{"compound": "polar orthorhombic (Pca21) ZrO2 with N on 3.12% of the anion sites and H on 3.12% of the anion sites", "system": "stress-free, Zr32O60N2H2 cell, uniform polarization reversal through the tetragonal structure", "method": "r²SCAN+rVV10", "average relative displacement of anions and cations on polarization reversal [Å]": 0.559, "effective charge per anion over the polarization reversal path [e]": -1.91}
{"compound": "amorphous In-Zn mixed oxide with a molar In-to-Zn ratio of 2:1", "system": "O atom (bonded to 3 In and 1 Zn; 2.84 Å from the defect) at two interstitial H from a split H2 (charge 0; as one H on metal and a hydroxyl; the metals nearest to either H are Zn at 1.6 Å, Zn at 1.7 Å, In at 2.6 Å, Zn at 2.6 Å and In at 2.6 Å)", "method": "r2SCAN meta-GGA", "remark": "such values missed their lab check; a learned potential made the glass", "¹⁷O C_Q [MHz]": -3.25, "quadrupole asymmetry parameter η": 0.68}
{"compound": "wurtzite GaN", "space_group": "P63mc", "system": "In on Ga's site next to a vacancy of Ga, net spin 2 μB at charge +1 and 3 μB at charge 0", "method": "r2SCAN meta-GGA", "remark": "the same atoms are lower as another defect; may be a broken-symmetry spin state; the spin is unsure; such barriers missed their lab check, and real ones can be far lower", "classical hole trapping barrier from configuration-coordinate potential energy curves, defect charge 0 before capture [eV]": 0.06, "hole capture barrier from Marcus theory (initial charge state 0) [eV]": 0.06}
{"compound": "amorphous mixed oxide of indium, gallium and zinc in the atomic proportions 1:3:6", "system": "O atom (bonded to 1 Ga and 2 Zn; to 1 Ga and 3 Zn without the defect; 2.49 Å from the defect) at an O vacancy (charge +2; the missing O was bonded to 1 Ga and 3 Zn; nearest metals Zn at 2.0 Å, Zn at 2.5 Å, Zn at 2.8 Å, Zn at 2.8 Å and Ga at 3.0 Å)", "method": "HSE06 on r²SCAN geometries", "remark": "such values missed their lab check; a learned potential made the glass; includes a lasting rearrangement of the glass", "¹⁷O C_Q [MHz]": 4.21}
{"compound": "Si monomer on bare InAs(110)", "method": "HSE06//r²SCAN+rVV10", "remark": "the same calculation in r2SCAN+rVV10 missed its lab check on barriers; the adatom is metastable, as it's lower once it enters or rearranges the surface", "ΔE_hop, easy direction [eV]": 0.592, "hopping diffusion barrier along the second easiest direction [eV]": 1.070}
{"compound": "wet-etch step in which aqueous F⁻ breaks the Al-N bond of the AlN cluster model AlCl2(H2O)-NHAl(OH)2(H2O)", "system": "3 extra explicit H2O, [etchant] = 1 M, incoming ligand coordinates to the metal first", "method": "PBE0-D3(BJ)/SMD//B3LYP-D4", "remark": "this method missed its lab check; the metal has fewer neighbors than in many solids, so may react far more easily than its film; the metal may hold too few waters; ωB97M-V's barriers on metals are below measured ones; forms with a further bridge, which can be much lower, were left out", "overall free-energy barrier ΔG‡ (25 °C, largest climb from the reactants or any earlier minimum) [kJ/mol]": 49.7, "log10(k_Eyring/s⁻¹) per bond at 25 °C with 1 mol/L etchant": 4.1}
{"compound": "a 4-atom Pd cluster on bare β-Si3N4(0001)", "system": "lowest form found, unreacted with the surface", "method": "DFT (PBEsol)", "remark": "the same calculation in r2SCAN+rVV10 missed its lab check; a much lower form may have been missed; the surface is metastable, as it has a lower form", "per-atom dissociation energy of the supported cluster into isolated adatoms [eV]": -0.18, "binding energy of one atom to the rest of the adsorbed cluster, relative to an isolated adatom (positive if bound) [eV]": -0.44, "energy per atom relative to the bulk metal [eV]": 0.10, "average energy per atom needed to remove all atoms of the cluster from the surface to vacuum as free atoms [eV]": 4.34, "dissociation energy into adsorbed 2-atom and 2-atom clusters [eV]": -0.49}
{"compound": "Mo2N thermal ALD using MoI4 first, NH3 second and H2 third, on the Mo/N-terminated β-Mo2N(001) substrate", "system": "doses: 10 Pa for 2 s then 100 Pa for 10 s then 100 Pa for 10 s, with 5 s purges", "method": "a mean-field microkinetic model on RPBE//rev-vdW-DF2 (worse than guessing on published processes)", "remark": "this model missed its lab check; the model lacks some of a nitride's states, so a lack of growth may be false; growth from the precursor alone may be false; saturation is unsure, as dense layers rebuild the surface; unlimited, CVD-like growth from an endless supply of gas, off the film's composition", "net per-cycle Mo growth at 300 °C [atoms/nm²]": 0.33, "net per-cycle N growth at 300 °C [atoms/nm²]": 0.018, "net per-cycle Mo growth at 400 °C [atoms/nm²]": 18, "net per-cycle N growth at 400 °C [atoms/nm²]": 0.22}
{"compound": "O substituting for N at the Σ7 (21-30) twin boundary in WC-type TaN", "system": "0.90 nm² per solute atom", "method": "r2SCAN meta-GGA", "remark": "not checked against measurements", "lowest segregation energy, referenced to a substitutional site in bulk TaN (negative values favour segregation) [eV]": -1.36}
{"compound": "product complex of the gas-phase abstraction NbH3Cp2 + O → NbH2Cp2 + OH", "system": "total spin 1", "method": "ωB97M-V//ωB97X-D3(BJ)", "remark": "not checked against measurements", "ΔH_298 with respect to the isolated reactants [kJ/mol]": -205.6}
{"compound": "gaseous SnMe2(tBu)", "system": "name: (tert-butyl)dimethyltin", "method": "CCSD(T)//ωB97X-D3(BJ)", "remark": "not checked against measurements", "IP_vert [eV]": 7.00, "AIE [eV]": 6.22, "vertical electron affinity (VEA) [eV]": 1.11, "EA_ad [eV]": 1.74, "vertical electron detachment energy of the anion [eV]": 2.10}
{"compound": "amorphous mixed oxide of indium, gallium and zinc in the atomic proportions 1:3:2", "system": "In atom (bonded to 5 O; 3.60 Å from the defect) at interstitial H (charge +1; as a hydroxyl; nearest metals Ga at 2.5 Å, Ga at 2.5 Å, Ga at 3.3 Å, Zn at 3.4 Å and Ga at 3.5 Å)", "method": "r2SCAN meta-GGA", "remark": "such values missed their lab check, which had only other elements; a learned potential made the glass", "QCC C_Q for In-115 [MHz]": -141, "quadrupole asymmetry parameter η": 0.80}
{"compound": "SnF4 (001)", "system": "reaction Sn* + 4 F* + 3 Hacnac(g) → Sn vacancy + SnF(acnac)3(g) + 3 HF(g) (acnac = 4-iminopent-2-en-2-olate) at a top Sn atom (originally bonded to 6 F), lateral cell area of 1.65 nm²", "method": "r²SCAN+rVV10", "remark": "this method missed its lab check on which materials etch", "ΔE_overall per atom removed [eV]": 4.32}
{"compound": "amorphous mixed oxide of indium, gallium and zinc in the atomic proportions 1:4:1", "system": "O atom (bonded to 2 Ga and 1 Zn at 1.87 to 1.90 Å), defect-free, melt-quenched sample 5", "method": "r2SCAN meta-GGA", "remark": "such values missed their lab check; a learned potential made the glass", "¹⁷O C_Q [MHz]": 6.78, "quadrupole asymmetry parameter η": 0.21}
{"compound": "gas-phase ion-pair formation e⁻ + CrCp(OH) → CrCp⁺ + OH⁻ + e⁻", "method": "r²SCAN-D4//ωB97X-D3(BJ)", "remark": "not checked against measurements", "thermodynamic threshold (T = 0 K) [eV]": 9.16}
{"compound": "amorphous In-Ga mixed oxide with a molar In-to-Ga ratio of 1:5", "system": "Ga atom (neighbours O at 1.84, 1.85 and 1.89 Å; H at 1.57 Å; nearest metal Ga at 2.95 Å; 1.57 Å from the defect) at an O vacancy holding one H (charge -1; as H on metal; the missing O was bonded to 3 Ga; nearest metals Ga at 1.4 Å, Ga at 1.9 Å, Ga at 2.0 Å, Ga at 3.2 Å and Ga at 3.5 Å)", "method": "r²SCAN ΔSCF", "remark": "not checked against measurements; a learned potential made the glass; metals trap two of the electrons, and in HSE06 such forms are almost never as stable as charge +1; without the cell's charged background, about 0.2 eV higher per unit of positive charge", "gallium 2p core-level binding energy minus its mean value in the film without defects [eV]": -0.45}
{"compound": "bixbyite dysprosium oxide", "system": "aluminum substitutional on dysprosium (Al_{Dy}), substitutional site 8a, coordination number 6 with O ligands, mean bond length at the site 2.28 Å", "method": "r²SCAN with HSE06 band edges", "remark": "a further charge may be stable", "most positive stable charge state [e]": 1}
{"compound": "beryllium in place of an ruthenium atom in amorphous Ru50Zr50", "system": "unweighted average over sites", "method": "r2SCAN meta-GGA", "remark": "not checked against measurements; a learned potential made the glass", "substitution energy relative to bulk Be and bulk Ru [eV]": 0.34}
{"compound": "theta-alumina", "system": "hydrogen–hydrogen defect pair (H_{i}–H_{i}), q = +1, S = 1/2, approximately C1 symmetry", "method": "HSE06 hybrid DFT", "remark": "this charge is never the stable one", "net unpaired spin on all aluminum atoms combined [electrons]": 0.07, "net unpaired spin on all hydrogen atoms combined [electrons]": 0.55, "net unpaired spin on all oxygen atoms combined [electrons]": 0.38}
{"compound": "otherwise adsorbate-free GaAs(110) surface", "system": "reaction SiH3* → SiH2* + H* (decomposition of an adsorbed fragment; the group's H moves to a surface Ga atom that is two bonds from its site, and its Si atom bonds to a surface As atom that is three or more bonds from its site) at two bonded surface atoms (Ga-SiH3 and As-H), 1.35 nm² slab cell", "method": "rev-vdW-DF2//r²SCAN+rVV10", "remark": "not checked against measurements", "ΔE_rxn [eV]": 0.20, "ΔE_r to the product at the lowest-energy site found [eV]": 0.08}
{"compound": "4H-silicon carbide", "space_group": "#186", "system": "titanium–sulfur defect pair (Ti_{Si}–S_{C}), 4H polytype, charge 0, spin 1, on the quasi-cubic site of C and the quasi-cubic site of Si, about C3v symmetry, nucleus: C with 4 Si at 1.87 to 1.89 Å, 4.06 Å from the atom with the most spin, mean of 6 alike", "method": "r²SCAN on HSE06 geometries", "spin density integrated over the atom's Voronoi cell [electrons]": 0.010}
{"compound": "interstitial C atom close to the interface between SiO2 and 4H-SiC(1-100)", "system": "1.1 Å into the amorphous SiO2 from interface 1, bonded to 1 C + 1 O at charge +2, bonded to 1 O at charge -2, Fermi level at the VBM of 4H-SiC, against graphite", "method": "HISS", "remark": "one site in one model; includes a wider rearrangement of the stack; not checked against measurements", "ΔH_f (q = +2) [eV]": -0.55}
{"compound": "diffusion of the interstitial H along the (103)[010] symmetric tilt grain boundary in C11b MoSi2", "method": "r2SCAN meta-GGA", "remark": "not checked against measurements", "E_m along [010] [eV]": 0.33, "E_m along [-301] [eV]": 0.74, "lowest activation energy for migration along the boundary minus that in the bulk [eV]": -0.03, "migration barrier in the easiest direction minus the bulk's, plus the segregation energy [eV]": 0.02}
{"compound": "aqueous-phase oxidation of the Si-Si bond of SiH3-SiH3 (Si cluster model) by HO2⁻", "system": "4 more waters included explicitly, 1 mol dm⁻³ etchant, oxidation proceeds stepwise", "method": "ωB97M-V/SMD//B3LYP-D4", "remark": "this method missed its lab check; the change with temperature is unreliable", "overall free-energy barrier ΔG‡ (80 °C, largest climb from the reactants or any earlier minimum) [kJ/mol]": 67.6, "log10(k_Eyring/s⁻¹) per bond at 80 °C with 1 mol/L etchant": 2.9}
{"compound": "amorphous Ga-Zn mixed oxide with a molar Ga-to-Zn ratio of 2:1", "system": "13 O atoms (those within 4 Å of the defect) at an O vacancy (charge +2; the missing O was bonded to 2 Ga and 1 Zn; nearest metals Zn at 2.6 Å, Zn at 3.0 Å, Ga at 3.1 Å, Ga at 3.2 Å and Ga at 3.6 Å)", "method": "r2SCAN meta-GGA", "remark": "not checked against measurements; a learned potential made the glass; without the cell's charged background, about 0.2 eV higher per unit of positive charge", "site-averaged initial-state O 1s CLBE shift relative to the same sites without the defect [eV]": 0.21}
{"compound": "amorphous Al2O3 on amorphous InGaZnO4", "system": "added N atom (bonded to 1 N at 1.35 Å and 2 Al at 1.88 to 2.02 Å; 1.1 Å into the amorphous Al2O3 from the interface) at an O vacancy with 2 N in place of 2 O beside it (charge +3; spin moment 1 μB; 0.5 Å into the amorphous Al2O3 from the interface) in a stack", "method": "HSE06 hybrid DFT", "remark": "one small model of the interface; includes a wider rearrangement of the stack; an unsure alignment; atoms move off their sites", "N IAO charge (ground state) [e]": -0.49}
{"compound": "Se-for-anion substituted Pca21 Hf0.5Zr0.5O2, 1.56% of the anion sites", "system": "stress-free, one Hf16Zr16O63Se SQS, monodomain, 1 = long axis, 3 = polarization direction with fluorite as the nonpolar reference", "method": "r2SCAN meta-GGA", "remark": "not checked against measurements", "piezoelectric stress constant e33 [C/m²]": -1.31, "piezoelectric stress constant e31 [C/m²]": -1.79, "piezoelectric stress constant e32 [C/m²]": -1.49, "piezoelectric stress constant e15 [C/m²]": -0.20, "piezoelectric stress constant e24 [C/m²]": 0.66}
{"compound": "Si2H6* dissociation to SiH3SiH2* + H* on the (110) face of Si-terminated Mo3Si carrying 3.7 PF3 per nm²", "system": "simulation cell of 1.35 nm² in the surface plane", "method": "rev-vdW-DF2", "remark": "the layer rearranges into a higher form than its reference, and a lower one may exist", "Si-H separation at the saddle point for the dissociating bond [Å]": 2.25, "modulus of the imaginary harmonic frequency of the transition structure on a rigid slab [cm⁻¹]": 496, "net adsorbate charge at the transition state from Bader analysis [e]": -0.33, "change in forward activation energy on including zero-point energy [eV]": -0.07}
{"compound": "4-atom Nb nanocluster on a single-layer 1T-HfS2 nanosheet", "system": "most stable isomer not lying flat on the surface", "method": "r²SCAN+rVV10", "d_min(Nb-Nb) in the cluster [Å]": 2.62, "minimum distance to surface S atoms [Å]": 2.38, "Q_Bader of the cluster [e]": 2.47, "sum of the Hirshfeld spin moments of the cluster atoms [μ_B]": 1.2, "adhesion energy relative to the free cluster frozen in its supported geometry (positive = bound) [eV]": 9.15}
{"compound": "molybdenum phosphide", "space_group": "#187", "system": "calcium substitutional on molybdenum (Ca_{Mo}), chemical-potential range limited by precipitation of the pure elements or by vacancies forming spontaneously, without other compounds as competing phases", "method": "optB86b-vdW on r²SCAN geometries", "remark": "not checked against measurements", "dissolution energy of Ca from bulk Ca (Mo-rich) [eV]": 1.35, "dissolution energy of Ca from bulk Ca (P-rich) [eV]": -0.02}
{"compound": "silicon", "space_group": "#227", "system": "Si-site Rh at a perfect (undissociated) screw dislocation, Burgers vector 1/2⟨110⟩, line along ⟨110⟩, core structure: glide set, reconstructed with a double period, one defect per 15.4 Å of line", "method": "r2SCAN meta-GGA", "nearest-neighbor distance of Rh at the dislocation core, charge state -1 [Å]": 2.26, "net atomic charge of Rh at the dislocation core from Löwdin population analysis, charge state -1 [e]": 0.18, "distance of the lowest-energy site from the dislocation core centre, charge state -1 [Å]": 0.9, "excess Voronoi volume of its most stable site in the clean dislocation core, for charge state -1 [%]": 4.5}
{"compound": "HfSiO4", "space_group": "I41/amd", "system": "Ti on Hf's site next to a vacancy of Hf, charge -1, spin 1/2, about C1 symmetry, nucleus: Hf with 8 O at 1.97 to 2.36 Å, 2.36 Å from the atom with the most spin", "method": "DD-PBE0 on HSE06 geometries", "remark": "this charge is never the stable one", "spin density integrated over the atom's Voronoi cell [electrons]": -0.008}